Computed values

CaGaGe (P6_3/mmc, #194); DFT (r2SCAN); phonon-limited resistivity at room temperature along the most conductive direction (r2SCAN) 76.63 micro-ohm cm; r2SCAN electrical resistivity anisotropy ratio (max/min) 1.85; ρph(77 K) from Ziman's formula with r2SCAN 21.93 micro-ohm cm; phonon-limited (1/ρ)(dρ/dT) at room temperature from r2SCAN 0.349 % per K; Drude relaxation time at room temperature (r2SCAN) 8.9 fs; Drude plasma frequency calculated with r2SCAN 2.23 eV